DFT results

## HfMoN [P4/nmm], Zr substituting for Hf, 12.5% Zr
HSE06 hybrid DFT results
DOS within ~0.4 eV of E_F: 0.297 states/eV per atom